Computed values

trigonal Ge2Ga2O5 (P-3m1), at 1.5 GPa / GW (G0W0@PBE) / calculated bandgap energy 1.0 eV
Be2ZnF6 (C222) / HSE06@PBE / calculated bandgap energy 8.4 eV
Cr2WHfN4 (P3m1), -1% biaxial strain in the (0001) plane / DFT (r2SCAN) (remark: doubtful) / calculated bandgap energy 0.0 eV
Ga3P2As (P3m1), +3.6% shear strain between [1-100] and [0001] / DFT-PBEsol / calculated bandgap energy 1.0 eV
2H delafossite CuAlO2 / DFT-PBE / calculated bandgap energy 2.0 eV
rhombohedral AuAgGa6 (R-3m) / r2SCAN+rVV10 / calculated bandgap energy 0.0 eV
rhombohedral CSi3 (R3m) / DFT (r2SCAN) / calculated bandgap energy 0.0 eV
tetragonal CuZnS2 (P-4m2), -1% biaxial strain in the (110) plane / DFT-PBE / calculated bandgap energy 0.0 eV